Computed values

Sc2CoAl4Ge2 (I4/mmm, no. 139) by r²SCAN → volume 16.8 Å³ per atom
TaAu5 (C2/m), (100) surface, 11.9 Å film by EAM (force field) → surface energy γ 0.72 J m⁻²